3C-SiC (space group F-43m), interstitial O
functional: r2SCAN
d$_{NN}$(O–C) at q = 0: 1.40 Å